DFT results

- vanadium chromium manganese germanide VCrMnGe (space group No. 216), neutral vanadium on the Ge site, 32-atom supercell, elemental reference states: PBEsol (remark: doubtful) formation energy E_f -0.15 eV
- Pd2InSb (space group P-6m2), Bi substituting for Sb, 1 in 8: r2SCAN energy of substitution 0.35 eV
- lead oxide PbO2 (space group No. 62), Nb replacing Pb (Nb_{Pb}), 1/8 substitution: PBEsol energy of substitution -6.71 eV
- zirconium tantalum carbide ZrTa4C3 (space group No. 194): r2SCAN+rVV10 density of states within about 0.4 eV of the Fermi energy 0.459 states/eV per atom
- IrN2 (space group P21/c), Ta substituting for Ir, 1 in 12: r2SCAN lattice constant a 4.861 angstrom, unit-cell edge length b 4.916 angstrom, lattice constant c 4.890 angstrom, average distance from the impurity site to the 6 nearest atoms 2.123 angstrom, relative variation of the volume per atom 1.190 %
- Fe2Co5Ni3 intermetallic (space group No. 156): vdW-DF-C09 density of states within about 0.4 eV of the Fermi energy 1.401 states/eV per atom, spin polarisation of the electronic states near the Fermi level -20.19 %, highest spin moment of any atom 2.089 μ_B
- TaWS2Te2 (space group No. 187), Sb replacing Te (Sb_{Te}), 1/8 substitution: HSE06+D3(BJ) density of states within about 0.4 eV of the Fermi energy 0.396 states/eV per atom
- Sc4TiAl3 intermetallic (space group No. 123), Hf replacing Sc (Hf_{Sc}), 1/16 substitution: HSE06 density of states within about 0.4 eV of the Fermi energy 0.347 states/eV per atom, spin polarisation of the electronic states near the Fermi level -8.08 %, net magnetic moment of the simulation cell (spin only) 14.29 μ_B, highest spin moment of any atom 2.017 μ_B
- GeSSe (space group No. 14): rev-vdW-DF2 E_form -0.30 eV atom⁻¹
- Sm2O2S (space group P-3m1), (10-11) surface, 8.9 Å film: PBEsol density of states within about 0.2 eV of the Fermi energy 3.051 states/eV per atom, spin polarisation of the electronic states near the Fermi level 100 %, highest spin moment of any atom 4.989 μ_B
- ScPtCu (space group I4mm), (110) surface, 9.5 Å film: WC (remark: doubtful: it includes the strain energy of another functional's geometry) surface energy per unit area 1.51 J/m²
- Ge3C (space group R-3m), (11-20) surface, 3.6 Å film: PBEsol surface energy per unit area 0.65 J/m²
- Ba6Ru2N6O (space group R-3): HISS highest spin moment of any atom 0.899 μ_B
- titanium tungsten aluminum carbide Ti4WAl2C3 (space group No. 160), neutral Al on the W site (Al_{W}), 40-atom supercell, elemental reference states: r2SCAN formation energy E_f 1.03 eV
- ScNbC2 (space group P63/mmc): vdW-DF3-opt2 density of states within about 0.2 eV of the Fermi energy 0.178 states/eV per atom
- Rh3Sn4 (space group C2/m): PBEsol E_form -0.45 eV atom⁻¹